Computed values

According to r2SCAN+SOC, neutral interstitial F (Fᵢ) in AlIn₂N₂As (Imm2) (pure-element reservoirs, 30-atom supercell) (remark: doubtful: it includes the strain energy of another functional's geometry) has a formation enthalpy of -2.61 eV.
According to HSE06, a neutral Cl vacancy (VCl) in a sheet of TeAsCl (36-atom simulation cell) has a calculated largest energy gap near the Fermi level of 1.548 eV, a total magnetic moment per cell of 1 μ_B and a largest atomic spin magnetic moment of 0.105 μ_B.
At the r2SCAN level, NiMoSrP₂ (I-4m2) shows an elastic constant C33 of 103.8 GPa, an elastic constant C44 of 25.47 GPa, a Poisson's ratio (Hill) of 0.290, a polycrystalline longitudinal elastic wave velocity v_l of 5.132 km/s, a S-wave velocity of the polycrystalline material of 2.790 km/s and a Debye characteristic temperature from elastic data of 349.8 K.
According to r2SCAN, CsVSe2 (C2/c) has an atomic volume of 35.0 Å³/atom.
At the SOGGA level, an Ag substitutional on Pt (AgPt) (next to 4 Al and 8 Pt) in AlPt₆Sc (P4/mmm) (1-in-24 replacement) shows a density of states within about 0.4 eV of the Fermi energy of 0.518 states/eV per atom.
According to HSE06, a neutral P vacancy (VP) (site 5 of 7) in Al₅GaInP₇ (R3m) (pure-element reservoirs, 42-atom supercell) (remark: doubtful: it includes the strain energy of another functional's geometry) has a formation enthalpy of 4.56 eV.
According to HISS, the (110) surface of NaCuC2 (P4/mmm) (7.9 Å film) has an electron affinity (EA) of 3.38 eV.
At the HSE06 level, a Si substitutional on B (SiB) in AlB₃N₄ (P-43m) (1-in-12 replacement) shows a calculated largest energy gap near the Fermi level of 4.573 eV and a calculated occupied-unoccupied gap of 0.000 eV.
According to vdW-DF2, Se substituting for Bi in Sr3Bi2 (R-3c) (1 in 12) (remark: doubtful: the moment doesn't fit the electron count, so bands are partly filled on this k-mesh) has a calculated largest energy gap near the Fermi level of 0.263 eV and a calculated occupied-unoccupied gap of 0.000 eV.
At the BEEF-vdW level, the (100) face of SnMg₇ (I4/mmm) (6.7 Å thick) shows a work function of 3.82 eV.
At the PBEsol level, a neutral Zr vacancy (VZr) in AlZr₂C (R-3m) (pure-element reservoirs, 28-atom supercell) shows a formation enthalpy of 5.51 eV.
At the PBEsol level, a neutral Ge vacancy (VGe) in Mn₆BGe₂ (P31m) (27-atom simulation cell) (remark: doubtful) shows a density of states within about 0.4 eV of the Fermi energy of 0.853 states/eV per atom, a spin polarisation in the vicinity of the Fermi level of 40.21 %, a total magnetic moment per cell of 17.19 μ_B and a largest atomic spin magnetic moment of 2.612 μ_B.
At the r2SCAN-L level, L12 Pt₃Fe (Pm-3m) (remark: not the ground state) shows a density of states within about 0.4 eV of the Fermi energy of 0.973 states/eV per atom, a spin polarisation in the vicinity of the Fermi level of -38.50 % and a largest atomic spin magnetic moment of 3.271 μ_B. When it is measured, the ordered moment is 3.3 μB (Cu3Au type, for Fe, atomically ordered, neutron diffraction).
According to HSE06, a Ga substitutional on Bi (GaBi) in Bi₂O₂Se (I4/mmm) (dopant: Ga, 10%) has a unit-cell parameter a of 3.864 Å, a c lattice constant of 12.30 Å, an avg. dopant–NN distance (4 neighbors) of 1.891 Å and a relative change in volume per atom of -0.126 %.
According to PET-OMat-S (machine-learned potential), CdGa2SiAs4 (I-42m) has an elastic constant C44 of 42.05 GPa, a highest Γ-point phonon frequency of the simulation cell of 366.2 cm^-1, a Poisson's ratio (Hill) of 0.262, a polycrystalline longitudinal elastic wave velocity v_l of 4.549 km/s, a S-wave velocity of the polycrystalline material of 2.584 km/s and a Debye characteristic temperature from elastic data of 295.0 K.
According to r2SCAN, neutral interstitial H (Hᵢ) in ordered InAs₀.₄Sb₀.₆ (Cm) (30-atom simulation cell) has a largest displacement magnitude among host-lattice atoms of 0.534 Å.